Calculated properties

* monoclinic hafnia, sulfur dopant on an oxygen site (S_O), on the O site with 3 Hf neighbours at a mean 2.08 Å, net spin 0 μB at charge +6 and 1 μB at charge +5, in a metastable form at charge +6: r²SCAN (remark: it has rearranged away from the named sites; the same atoms are lower as another defect; one charge is never the lowest (negative U); an unsure charge correction; one vibration describes it poorly; such values missed their lab check) effective vibrational energy ħΩ of the charge +6 state along the +6/+5 configuration coordinate 35 meV, S (q = +5, from the q = +6 geometry) 73, effective vibrational energy ħΩ of the charge +5 state along the +6/+5 configuration coordinate 35 meV
* InN(10-10) surface without adsorbates, reaction Mg (adatom) + In (top layer) → Mg (top layer) + In (adatom) (an adatom's exchange into the top layer), 1.61 nm² cell: transition-state theory on HSE06-D3(BJ)//r²SCAN+rVV10 (remark: not checked against measurements) log10 k (k in s⁻¹) at 400 °C 6.7, log10 k (k in s⁻¹) at 550 °C 7.8, log10 k (k in s⁻¹) at 700 °C 8.6
* HfCo6Ge6 [P6/mmm, #191], r2SCAN structure: PBEsol + Boltzmann transport with a constant mean free path (remark: the same calculation in r2SCAN missed its lab check; so anisotropic that a polycrystal's value can lie far from the mean) ordinary Hall effect (OHE) coefficient in a weak a-axis magnetic field at 295 K (negative for electrons) 0.517 ×10⁻¹⁰ m³/C, RH (ordinary, B → 0, B ∥ c, T = 295 K, negative if electron-like) 5.05 ×10⁻¹⁰ m³/C, ordinary Hall effect (OHE) coefficient averaged over orientations at 295 K (weak field, negative for electrons) 2.03 ×10⁻¹⁰ m³/C
* a-InGaZnO4 at a low density of 5.53 g/cm³, O atom (bonded to 1 In, 2 Ga and 1 Zn; 3.01 Å from the defect) at interstitial H (charge -1; as H on metal; nearest metals Ga at 1.5 Å, Ga at 2.5 Å, Ga at 2.6 Å, Zn at 3.2 Å and Ga at 3.4 Å): HSE06 on r²SCAN geometries (remark: such values missed their lab check; a learned potential made the glass; usually not the lowest form at this charge; includes a lasting rearrangement of the glass) ¹⁷O NMR quadrupolar coupling parameter C_Q 3.11 MHz
* single gas-phase pair of neutral Be and Mn atoms, lowest electronic state found, spin-unrestricted: scalar-relativistic r²SCAN (remark: spin-contaminated, so the true ground state's may differ) net number of unpaired electrons at 2 Å 5, net number of unpaired electrons at 2.2 Å 5
* amorphous Si3N4 with 4.3 NH2 and 4.3 NH per nm², HfCl4 adsorbed on a full inhibitor layer of benzoic acid (bound by PhCOOH + NH2* → C7H5O2* + NH3; 4.3 per nm²), 1.16 nm² cell, gas at 10 Pa: transition-state theory on ωB97M-V//r²SCAN+rVV10 (remark: not checked against measurements; one patch of a glass that a learned potential made; the slab has a lower form; with estimated vibrations) lg θeq for molecular adsorption at 250 °C, with no reactions considered -8.8
* Mo_Ru defect 4.6 Å below the Ru(10-10) surface: rev-vdW-DF2 height of Mo relative to the top atomic plane of the clean surface -4.58 Å, displacement Δr of Mo from its nominal lattice site 0.01 Å, nearest-neighbor Mo–Ru distance 2.66 Å, QTAIM charge of Mo 0.75 e, largest shift in a host atom's position 0.03 Å
* alpha-aluminum oxide, manganese dopant on an aluminum site (Mn_Al), charge +1, 3 unpaired electrons, no free-carrier scattering, averaged over directions: PBEsol (partly with r²SCAN force constants) + T-matrix and Boltzmann transport (remark: the same calculation in r2SCAN missed its lab check on dopants that give free carriers; the defect's scattering is probably a little low; leaves out scattering by the defect's spin or reorientation) lattice thermal conductivity (LTC) with 1 × 10^17 defects/cm^3 at T = 300 K 36.5 W/m·K, 300 K lattice thermal conductivity at a defect density of 1E18 cm-3 36.4 W/m·K, phononic thermal conductivity at 300 K with 1 × 10¹⁹ defects per cubic centimetre 36.1 W/m·K, lattice thermal conductivity κL (300 K, 1e20 defects/cm³) 33.4 W/m·K, phonon thermal conductivity at 300 K and a defect density of 1 × 10²¹ cm⁻³ 23.2 W/m·K
* Si(100)-(2×1):Cl with Cl–Si–Si–Cl dimers, C atom (in C4H10AlO; bonded to 3 H and Al) of reacted AlMe2(OiPr) (split into C4H10AlClO (with Cl from the slab, with no bond to the surface) and CH3 (on Si)), coverage 0.85 per nm²: PBEsol ΔSCF on r²SCAN+rVV10 geometries (remark: not checked against measurements; other products may be lower) C 1s core-level shift (CLS) referenced to C coordinated by 3 H and Al in the free Al(CH3)2(OiPr) molecule -0.57 eV
* Σ15 (5-12)[11-2] symmetric tilt grain boundary in fcc Ir: r²SCAN radius of the largest sphere that contains no nucleus 2.24 Å
* O vacancy near the amorphous HfO2/amorphous InGaZn4O7 interface, 6.7 Å into the amorphous InGaZn4O7 from interface 1, total charge 0, reaction: the O vacancy + H2 → 2 H on its cations: r²SCAN + transition-state theory with a kT/h prefactor (remark: one path at one site in one model; not checked against measurements) common logarithm of the forward rate coefficient in s⁻¹, with zero-point correction, at 125 °C -4.6, common logarithm of the forward rate coefficient in s⁻¹, with zero-point correction, at 400 °C 2.8, decadic logarithm of the ZPVE-corrected rate constant of the reverse reaction in s⁻¹ at 125 °C 5.2, decadic logarithm of the ZPVE-corrected rate constant of the reverse reaction in s⁻¹ at 400 °C 8.6
* Si-face 4H-SiC(0001) with 1 ML of H in on-top sites, N atom (in N2, which has no bond to the surface; bonded to N; accepting an H bond from O; one of 2 alike) of reacted N2O (split into N2 (with no bond to the surface) and OH (with H from the slab, on Si)), coverage 1.02 per nm²: r²SCAN+rVV10 (remark: other products may be lower) N-N bond distance 1.09 Å, r(H···A) as hydrogen-bond acceptor from O–H 2.22 Å, vertical distance above the highest heavy atom of the adsorbate-free surface 3.9 Å
* a-In-Ga-O (cation ratio In:Ga = 1:2), O atom (bonded to 3 Ga at 1.85 to 1.98 Å), defect-free, quenched sample 2: r²SCAN (remark: such values missed their lab check; a learned potential made the glass) ¹⁷O NMR quadrupolar coupling parameter C_Q 6.54 MHz, asymmetry parameter η of the electric field gradient tensor 0.49
* a-Ga-Zn-O (cation ratio Ga:Zn = 2:1), Ga atom (bonded to 5 O at 1.86 to 1.97 Å), defect-free, quenched sample 2: LAK on r²SCAN geometries (remark: such values missed their lab check; a learned potential made the glass) ⁷¹Ga C_Q 15.2 MHz
* Cu(111) (clean surface), HfCl4 adsorbed on a full inhibitor layer of ethanethiol (bound by EtSH → C2H5S* + ½ H2; 6.1 per nm²), 1.48 nm² cell: transition-state theory on optB88-vdW//r²SCAN+rVV10 (remark: not checked against measurements; with estimated vibrations) log10(k_des/s⁻¹) for molecular desorption at 150 °C 12.9
* the gas-phase dissociative ionization e⁻ + GeMeBr2 → GeMeBr + Br⁺ + 2 e⁻: r²SCAN-D4//ωB97X-D3(BJ) (remark: not checked against measurements) thermochemical threshold at 0 K 14.12 eV
* amorphous InGaZnO_x (In/Ga/Zn molar ratio 1/1/2), In atom (bonded to 5 O; 3.35 Å from the defect) at an O vacancy (charge +2; the missing O was bonded to 2 Ga and 1 Zn; nearest metals Ga at 1.7 Å, Zn at 1.9 Å, Ga at 1.9 Å, Zn at 3.3 Å and In at 3.3 Å): LAK on r²SCAN geometries (remark: such values missed their lab check, which had only other elements; a learned potential made the glass; the structure isn't a minimum in HSE06; includes a lasting rearrangement of the glass) nuclear quadrupole interaction constant C_Q(¹¹⁵In) -391 MHz
* the reaction HCO* → CH* + O* on Si-terminated NbSi2(10-12): RPBE//rev-vdW-DF2 reaction barrier measured from the adsorbed reactant 0.34 eV
* the reaction Al(hfac)(CH3)2* → Al(CH3)2* + hfac* on Al-terminated θ-CuAl2(001), hfac: hexafluoroacetylacetonate: harmonic transition-state theory on rev-vdW-DF2 (remark: this method missed its lab check on barriers; the surface itself rearranges) log10 of the reverse rate coefficient in s⁻¹ per surface site at 300 °C, for unit coverages of the reacting species 9.0
* overall ALD reaction Mo(C6H6)2(g) + 24 H2O(g) → Mo(s) + 12 CO2(g) + 30 H2(g): r²SCAN+rVV10//rev-vdW-DF2 (remark: this method missed its lab check, putting depositions too far uphill) reaction energy from total electronic energies 11.88 eV, Gibbs free energy of reaction at 200 °C and 1 bar partial pressure of each gas -1.96 eV, Gibbs free energy of reaction at 300 °C and 1 bar partial pressure of each gas -3.76 eV, Gibbs free energy of reaction at 400 °C and 1 bar partial pressure of each gas -5.65 eV
* a-Ga-Zn-O (cation ratio Ga:Zn = 1:2), O atom (bonded to 1 Ga and 2 Zn; 3.71 Å from the defect) at interstitial H (charge -1; as a hydroxyl; nearest metals Ga at 2.3 Å, Zn at 2.3 Å, Zn at 2.4 Å, Zn at 2.6 Å and Zn at 2.7 Å): HSE06 on r²SCAN geometries (remark: such values missed their lab check; a learned potential made the glass; metals trap two of the electrons, and in HSE06 such forms are almost never as stable as charge +1; includes a lasting rearrangement of the glass) ¹⁷O NMR quadrupolar coupling parameter C_Q 3.20 MHz
* aqueous conversion of [Zn(C2H7NO)(OH)(H2O)]⁺ (distorted tetrahedral, singlet, ligand bound by 1 alcohol OH and 1 amine N, protonated at coordinated alcohol O) to [Zn(C2H7NO)(OH)(H2O)2]⁺ (tetrahedral, singlet, ligand bound by 1 amine N, protonated at alcohol O), balanced by liquid water; ligand, in any protonation state: ethanolamine: PBE0-D3(BJ)/SMD//B3LYP-D4 with no outer waters (remark: not checked against measurements) standard-state Gibbs free energy change (25 °C) 9.3 kJ/mol
* dissociation of C2H into CH and C in the gas phase, parent molecule: ethynyl radical: ωB97M-V//ωB97X-D3(BJ) (remark: not checked against measurements) D_0 7.45 eV
* a-In-Ga-O (cation ratio In:Ga = 3:1), 14 non-hydroxyl O atoms (those within 4 Å of the defect) at interstitial H (charge -1; as a hydroxyl; nearest metals In at 2.6 Å, In at 2.7 Å, In at 2.8 Å, In at 2.9 Å and In at 3.1 Å): r²SCAN (remark: not checked against measurements; a learned potential made the glass; it may ionize in a larger cell; metals trap two of the electrons, and in HSE06 such forms are almost never as stable as charge +1; without the cell's charged background, about 0.2 eV higher per unit of positive charge) average initial-state O 1s core-level binding energy shift relative to the same atoms in the defect-free structure -0.05 eV
* clean TiN(100), surface Ti atom (bonded to 5 N, and to O of the adsorbate; 0.2 Å above the adsorbate-free surface's top heavy atom) beside intact adsorbed acetone, coverage 0.86 per nm²: PBEsol ΔSCF on r²SCAN+rVV10 geometries (remark: its lab check passed, but had no case like this) Ti 2p3/2 binding energy shift relative to the substrate peak 0.65 eV
* quartz (silica) [P3_221, #154], interstitial carbon atom (C_i), net spin 1 μB at charge +1 and 0 μB at charge 0: HISS (remark: one charge is never the lowest (negative U); the same atoms are lower as another defect; such barriers missed their lab check, and real ones can be far lower) classical hole-capture energy barrier from the crossing of the configuration-coordinate curves, initial charge 0 0.85 eV, Marcus hole-capture barrier, q = 0 0.62 eV
* amorphous In-Ga-Zn oxide (In:Ga:Zn = 3:2:1), In atom (neighbours O at 2.03, 2.07, 2.11 and 2.17 Å; nearest metal Ga at 3.24 Å; 4.17 Å from the defect) at an O vacancy (charge +1; the missing O was bonded to 1 In, 2 Ga and 1 Zn; nearest metals In at 2.0 Å, Ga at 2.0 Å, Zn at 2.5 Å, Ga at 2.5 Å and Ga at 3.5 Å): LAK on r²SCAN geometries (remark: not checked against measurements; a learned potential made the glass; the isotropic part lacks core polarization; this form is never the stable one in HSE06) A_iso(¹¹⁵In) -45.0 MHz, smallest-magnitude principal value of the ¹¹⁵In hyperfine tensor -43.0 MHz, principal ¹¹⁵In hyperfine coupling constant of intermediate magnitude -45.5 MHz, ¹¹⁵In hyperfine interaction along the principal axis of strongest coupling -46.5 MHz
* wurtzite gallium nitride, scandium dopant on a gallium site next to a vacancy on the gallium sublattice (Sc_Ga–V_Ga), net spin 2 μB at charge -1 and 1 μB at charge -2: HSE06 (remark: such energies were too low in their lab check) vertical emission energy for radiative capture of an electron by the defect in charge state -1 0.82 eV, vertical absorption energy for exciting an electron from the defect at charge -2 to the conduction band 1.98 eV, vertical emission energy for radiative hole capture at charge state -2 1.24 eV, vertical valence-band-to-defect transition energy, initial charge -1 2.39 eV
* clean (111) facet of bixbyite-structured Y2O3, surface Y atom (bonded to 5 O, and to O of the adsorbate; 1.0 Å below the adsorbate-free surface's top heavy atom) beside reacted MoO2Cl2 (split into ClMoO2 (on O and Y) and Cl (on Y)), coverage 0.52 per nm²: HSE06 ΔSCF on r²SCAN+rVV10 geometries (remark: its lab check passed, but had no case like this; its calibration, in a metal, may not carry over; other products may be lower; less sure for a transition metal in a compound) EB(Y 3d5/2) (adsorbate-free surface E_vac = 0, calibrated to one experimental line) 161.35 eV
* CH2C adsorbed on Si-terminated tetragonal WSi2(112): rev-vdW-DF2 (remark: the surface itself rearranges) nearest surface Si distance from adsorbate C 1.86 Å, nearest surface W distance from adsorbate C 2.26 Å, C–C bond distance in the adsorbate 1.42 Å, max. C-H bond length (adsorbate) 1.10 Å
* Co (cobalt) [P6_3/mmc, #194], (11-28) facet, unreconstructed, vicinal to (0001): PBEsol (remark: not checked against measurements) vacuum work function 4.5 eV; vs measured: Co (hcp, P63/mmc): work function 5 eV
* LiIrGa2 [Fm-3m], r2SCAN structure: LAK areal ballistic conductance for transport normal to the (001) plane 0.892 ×10¹⁵ S/m², areal ballistic conductance for transport normal to the (110) plane 0.882 ×10¹⁵ S/m², areal ballistic conductance for transport normal to the (111) plane 0.886 ×10¹⁵ S/m²